DFT results

Formula	Symmetry	System	Method	Result
LaAg2Al2	Cmme, orthorhombic	gold dopant on a silver site (4-fold site), 1 in 12	HISS	density of electronic states g(E) within roughly 0.4 eV on either side of the Fermi level 0.450 states/eV per atom
BaAgAlH6	F-43m	(110) surface, 10.8 Å film	DFT-PBEsol	EA 3.84 eV
Y3As2Bi	P-3m1, trigonal	neutral vacant bismuth site, 24-atom cell, from the pure elements	SevenNet-l3i5 (machine-learned potential)	formation energy 2.15 eV
Sn2ZnO3	Pmn2_1, orthorhombic	neutral vacant zinc site, 24-atom cell	r2SCAN+rVV10	mean outward displacement of first-shell atoms from the defect site 0.059 Å; maximum change in position of a host atom 1.311 Å